Calculated properties

Q: What does r²SCAN give for HfHg₂B (P3̄m1)?
A: The computed bandgap energy is 0.00 eV.

Q: What does r²SCAN give for MnGe (P6₃/mmc)?
A: The cell volume per atom is 16.3 Å³/atom.

Task: estimate the r2SCANh result for YBi₂₂CuAl₈O₄₈ (Pm).
Answer: formation energy -1.75 eV per atom

Q: What does DD-RSH-CAM with spin-orbit coupling give for Rb₄Sr₂ZrNbO₇N (Pc)?
A: The computed DD-RSH-CAM direct–fundamental gap difference Eg,dir − Eg is 0.00 eV.

Q: What does r2SCAN+rVV10 give for CsThIr₃Si₃ (001) (P4/nmm)?
A: The surface energy is 0.11 J/m^2.

Q: What does r²SCAN give for Hf₄Zr₂Sn₃N₄ (P3m1)?
A: The cell volume per atom is 16.0 Å³/atom.

Task: estimate the r2SCAN+rVV10 result for Ca₈LaPt₆ (R3̄).
Answer: density 7.19 g cm⁻³, energy above the lowest-energy combination of other phases 37 meV per atom, cohesive energy 4.77 eV per atom and N(EF) 0.34 per eV per atom

Q: What does r2SCAN+rVV10 give for RuW₁₇S₃₆ (Amm2)?
A: The formation energy is -0.86 eV per atom.

Q: What does r2SCAN+rVV10 give for CsSeS₃ (C2)?
A: The cell volume per atom is 32.4 Å³/atom.

Task: estimate the PBEsol result for the (201) surface of BaPdSi (P213).
Answer: surface energy 1.01 J/m^2

Task: estimate the r2SCAN+rVV10 result for TlNbO₃ (P2₁/c).
Answer: bulk modulus B 51 GPa

Q: What does r²SCAN give for the (110) surface of MgPtGa (F-43m)?
A: The surface energy is 1.01 J/m^2.

Task: estimate the r²SCAN result for W₇Mo (101̄4) (R3̄m).
Answer: surface energy 3.65 J/m^2

Q: What does r²SCAN give for the (10-12) surface of V5S8 (P63/mmc)?
A: The surface energy is 0.85 J/m^2.

Task: estimate the r2SCAN+rVV10 result for Cs₂Sb₃As₃Te (P1̄).
Answer: density 4.63 g cm⁻³, energy above the lowest-energy combination of other phases 96 meV per atom and cohesive energy 2.75 eV per atom

Q: What does r2SCAN+U give for Co8OsO4(SO4)7 (Pm)?
A: The bulk modulus B is 69 GPa.